r2SCAN+rVV10 predicts that a gold dopant on a nickel site (Au_Ni) in hexagonal Ni3In (1/18 substitution) (remark: doubtful: it includes the strain energy of another functional's geometry) has a substitution energy of 0.20 eV.

vdW-DF3-opt2 gives a sheet of LiZnCl3 (Cmc21) (1 layer) an ionization energy of 7.96 eV.